Simulation summary

Task: estimate the r2SCAN result for the hop of a single In impurity into an adjacent Ru vacancy in Ru (space group P63/mmc) (jump vector (1, 1, 0) in fractional coordinates, jump length 2.7 Å) (remark: not checked against measurements).
Answer: migration barrier 0.96 eV

Task: estimate the r2SCAN result for the hop of a single Pd impurity into an adjacent Au vacancy in Au (space group Fm-3m) (jump vector (0, 0.5, 0.5) in fractional coordinates, jump length 2.92 Å) (remark: not checked against measurements).
Answer: migration barrier 0.84 eV